crystal  space group  case  theory  workfunction [eV]
W$_4$TaTi$_3$  #35  (100) surface plane, slab thickness = 7.9 Å  HISS  3.79